fluorinated (001)-oriented m-HfO<sub>2</sub> slab with 7.6 bridge-bonded F atoms per nm², surface O atom (bonded to H and 2 Hf; 0.2 Å below the adsorbate-free surface's top heavy atom) beside reacted HCl (split into Cl (on Hf) and H (on O)), coverage 0.95 per nm² by r2SCAN on r2SCAN+rVV10 geometries (remark: one of several forms of this termination; the surface is metastable, as it has a lower form; other products may be lower) → net Bader charge of the oxygen atom in the ground state -1.32 e, final-state Bader charge of O, including the core-hole charge -0.98 e